Simulation summary

formula; symmetry; case; method; remark; result
monoclinic (P21/c) Hf0.25Zr0.75O2 with Y on 6.25% of the cation sites and compensating vacancies on 1.56% of the O sites; -; stress-free, one quasi-random Zr23Hf7Y2O63 cell; LDA; -; "tr(ε^S)/3 (static, relative) 18.5; minimum principal static dielectric constant (clamped, constant strain) 15.7; intermediate principal static dielectric constant (strain-clamped) 19.1; largest principal static dielectric constant at fixed strain 20.8"
4H-silicon carbide; P6_3mc, hexagonal; Si-site Ir (Ir_Si), 4H polytype, charge -2, spin 3/2, on the hexagonal site of Si, about C3v symmetry, nucleus: C with 4 Si at 1.87 to 1.90 Å, 4.8 Å from the atom with the most spin, mean of 3 alike; DD-PBE0 on HSE06 geometries; -; "carbon-13 contact hyperfine coupling 4.08 MHz; dipolar ¹³C hyperfine coupling constant T (A∥ = a_iso + 2T) 0.38 MHz; spin density integrated over the atom's Voronoi cell 0.011 electrons"
amorphous Ga-Zn oxide (Ga:Zn = 2:1); -; "O atom (bonded to 2 Ga and 1 Zn; 2.19 Å from the defect) at interstitial H (charge -1; as a hydroxyl; nearest metals Ga at 2.4 Å, Zn at 2.5 Å, Ga at 2.7 Å, Zn at 2.8 Å and Ga at 2.9 Å)"; r²SCAN; "not checked against measurements; a learned potential made the glass; metals trap two of the electrons; includes a lasting rearrangement of the glass; without the cell's charged background, about 0.2 eV higher per unit of positive charge; with the core hole its sign may differ"; "initial-state O 1s binding energy relative to the average for oxygen in the defect-free film 0.23 eV; defect-induced initial-state shift in the O 1s binding energy of the same atom 0.16 eV"
substitutional B on the Ge site with added H near the GeO2/Ge(001) interface; -; 3.6 Å into the Ge from interface 1; HSE; "one site in one model; this method missed its lab check"; 73Ge isotropic hyperfine interaction at the main spin-bearing atom, charge state -1 -159.8 MHz
amorphous 1:4:1 indium-gallium-zinc oxide; -; "O atom (of a hydroxyl; neighbours Zn at 1.90 Å (which has 4 O), Zn at 1.95 Å (4 O), Ga at 2.26 Å (5 O); H at 1.005 Å; 1.01 Å from the defect) at interstitial H (charge +1; as a hydroxyl; nearest metals Ga at 2.3 Å, Zn at 2.4 Å, Zn at 2.4 Å, Ga at 2.7 Å and Ga at 3.0 Å)"; HSE06 ΔSCF on r²SCAN geometries; "a learned potential made the glass; without the cell's charged background, about 0.2 eV higher per unit of positive charge"; ΔBE(O 1s) relative to the O mean in the defect-free film 0.69 eV
N on O's site near the interface of amorphous HfO2 on amorphous InGaZn4O7; -; 0.2 Å into the amorphous InGaZn4O7 from interface 2, at a site bonded to 2 Hf + 1 Zn; r²SCAN; "one site in one model; includes a wider rearrangement of the stack; not converged with the cell's size; the same calculation in HSE06 missed its lab check"; "U_eff (q = +4) 0.63 eV; U_eff (q = +3) 0.65 eV; U_eff (q = +2) -0.43 eV"
bare Ir(111); -; ordered monolayer of the phosphonic acid C11H23O3P (R-PO(OH)2 → RPO3H* + ½ H2, R = undec-10-enyl), 5.24 molecules per nm², 1 per cell; BEEF-vdW on rev-vdW-DF2 geometries; "this kind of calculation missed its lab check; such changes were mostly too negative"; coating-induced work function change -2.15 eV
monoclinic hafnium oxide; P2_1/c, monoclinic; Hf-site Er (Er_Hf), charge -1, no free-carrier scattering, 1e20 defects/cm³; r²SCAN + T-matrix and Boltzmann transport; "this method missed its lab check on dopants that give free carriers; the host's anharmonic force constants fit less well than usual"; "mean rate of pure mass-difference scattering of phonons by defects at 1.5 THz 0.0052 ns⁻¹; mean rate of pure mass-difference scattering of phonons by defects at 2 THz 0.020 ns⁻¹; mean rate of pure mass-difference scattering of phonons by defects at 3 THz 0.18 ns⁻¹; mean rate of pure mass-difference scattering of phonons by defects at 4 THz 0.60 ns⁻¹; mean rate of pure mass-difference scattering of phonons by defects at 6 THz 0.80 ns⁻¹; mean rate of pure mass-difference scattering of phonons by defects at 8 THz 0.34 ns⁻¹"
the product complex of the gas-phase protolysis Ir(acac)(CO)2 + PH3 → Ir(PH2)(CO)2 + Hacac; -; "singlet; Hacac: acetylacetone (enol), acac: acetylacetonate"; ωB97X-D3(BJ); -; "length of the Ir–O bond that is cleaved in the reaction 2.13 angstrom; Ir–O Mayer BO (bond cleaved in the reaction) 0.26; length of the H–P bond that is cleaved in the reaction 4.02 angstrom; H–P Mayer BO (bond cleaved in the reaction) 0.00; Ir–P distance (bond formed in the reaction) 2.39 angstrom; Mayer bond order for the iridium–phosphorus bond established in the course of the reaction 0.89"
H2O2/In0.5Ga0.5As(110), clean surface; -; coverage 0.69 per nm², intact; r²SCAN+rVV10; "the alloy is an ordered stand-in; at best metastable, as a reacted form is lower in r2SCAN+rVV10"; "Bader charge on the adsorbate (net, positive for electron loss) -0.07 e; adsorbate-induced shift of the vacuum level 0.11 eV"
F/NH-terminated β-Si3N4(0001) (6.0 F/nm², 6.0 NH/nm²); -; "etch step (*N)2SiF2 + FNO(g) → (*N)SiF3 + *N(NO) (FNO breaking the Si-N back bond; once the site has reacted with 1 HF; the site also has a dative bond to *NH2), 1.50 nm² cell"; r²SCAN+rVV10; -; "ΔE_ZPE, adsorbed reactant to TS 0.01 eV; change in zero-point energy from the separated reactants to the transition state 0.03 eV; zero-point energy correction to the adsorption energy prior to reaction 0.02 eV; zero-point term in the energy of reaction, referenced to the separated reactants 0.05 eV"
zinc-blende gallium arsenide; -; Ga-site Na (Na_Ga), net spin 0 μB at charge 0 and 1 μB at charge -1; HSE; "the spin is unsure; may be a broken-symmetry spin state; from an extrapolated curve; such barriers missed their lab check, and real ones can be far lower"; "classical h⁺ capture barrier (CCD curve crossing, q_initial = -1) 0.00 eV; Marcus hole-capture barrier, q = -1 0.00 eV"
gas-phase dissociation Nb(O)H(OiPr)2⁺ (rearranged) → NbO(OiPr)2 + H⁺; -; -; ωB97M-V//ωB97X-D3(BJ); not checked against measurements; ΔE of dissociation at 0 K 9.60 eV
bare Ru(0001); -; band of the N-C stretch of CH3 bonded to N (one mode per cell) at the reacting site after the step NMe2* → NMe* + CH3* (earlier: NMe2 is adsorbed alone), 1.0 nm² cell; rev-vdW-DF2; the product may have lower forms; average bond length for the stretching mode 1.460 angstrom
reaction Rh(CH2CHCH2)(CO)2* → Rh(CH2CHCH2)(CO)* + CO* on Si-terminated MnP-type RhSi(011) (axes b < a < c) precovered with 7.6 Cl per nm²; -; 1.58 nm² cell; RPBE//rev-vdW-DF2; "the layer rearranges into a higher form than its reference, and a lower one may exist; the reactant is unbound in this method, so this means little; the top lies below the separated reactants or products"; Ea from the adsorbed reactant -0.09 eV
gas-phase reaction MoO2F2 + CH3CH(CH3)OH → MoO2(CH3CH(CH3)O)F + HF; -; -; ωB97M-V//ωB97X-D3(BJ); this method missed its lab check on activation energies; H(TS) − H(separated reactants) at 298 K on the singlet (S = 0) surface 0.5 kJ mol⁻¹
the reaction CH2C(CH)NCCHN* → CH2C(C)NCCHN* + H* on Co/Si-terminated CoSi2(110); -; -; optB88-vdW//rev-vdW-DF2; the same calculation in rev-vdW-DF2 missed its lab check; Ea from the adsorbed reactant 1.55 eV
diffusion of the pair of substitutional Sb and a vacancy on Si sites along the (114)[1-10] symmetric tilt grain boundary in C11b MoSi2; -; -; RPBE; not checked against measurements; defect formation energy at the boundary minus that of the same defect in bulk MoSi2 -3.09 eV
product complex for the gas-phase abstraction reaction MoOCl3 + SiCl3 → MoOCl2 + SiCl4; -; triplet; ωB97X-D3(BJ); -; "ΔS with respect to the free reactants at 298 K and 1 bar -173.5 J/(mol K); sum of Hirshfeld charges on the atoms of the first reactant -0.22 e; Nα − Nβ on the first reactant fragment 1.97"
non-polar orthorhombic (Pbcn) HfO2 with Al on 3.12% of the cation sites, Y on 3.12% of the cation sites and compensating vacancies on 1.56% of the O sites; -; stress-free, one quasi-random Hf30AlYO63 cell; r²SCAN+rVV10; -; "effective coordination number around O 2.9; mean O bond length 2.075 angstrom"
triclinic ordered GeSe0.25S0.75; P-1, triclinic; Se-site Sb (Sb_Se), an ordered alloy; HSE; "a further charge may be stable; not checked against measurements"; lower limit of the stable charge states -1 e
aqueous-phase Si–N bond breaking by HF in silicon nitride modeled by the Si(NH2)3-NH2 cluster; -; 2 further explicit waters, etchant at 1 mol/L, associative path; ωB97M-V/SMD//B3LYP-D4; this method missed its lab check; "ΔGRC relative to isolated reactants (T = 25 °C) -1.8 kJ mol⁻¹; G(TS1) − G(separated reactants) for Si–F formation at 25 °C 3.9 kJ mol⁻¹; relative free energy ΔG of the adduct IM1 at 25 °C (separated reactants taken as zero) -45.9 kJ mol⁻¹; free energy of intermediate 2 (an adduct) with respect to the isolated reactants at 25 °C -45.6 kJ mol⁻¹; G(TS2) − G(separated reactants) for the Si–N bond-breaking step at 25 °C -31.6 kJ mol⁻¹; product-complex free energy at 25 °C, referenced to the free reactants -95.0 kJ mol⁻¹"
zircon (ZrSiO4); -; Al–F defect pair (Al_Si–F_O), charge -1, spin 1/2, about Cs symmetry, nucleus: O with 1 Si at 1.61 Å and 2 Zr at 2.16 to 2.19 Å, 2.16 Å from the atom with the most spin; PBEsol on HSE06 geometries; -; "¹⁷O A_iso 6.03 MHz; ¹⁷O dipolar hyperfine coupling T (A∥ = a_iso + 2T) -1.13 MHz; spin density integrated over the atom's Voronoi cell 0.031 electrons"
an O vacancy near the interface of SiO2 on the polar faces of GaN; -; 6.1 Å into the amorphous SiO2 from interface 1, the Ga face, (0001), of GaN against SiO2, total charge +1, reaction: Si-H-Si → Si-Si + H on a nearby anion; HSE06 + transition-state theory with a kT/h prefactor; "one path at one site in one model; more than one step, with one saddle converged; not checked against measurements"; "order of magnitude, log10(k/s⁻¹), of the forward rate with zero-point vibrational energy correction at 125 °C -11.5; order of magnitude, log10(k/s⁻¹), of the forward rate with zero-point vibrational energy correction at 400 °C -1.3"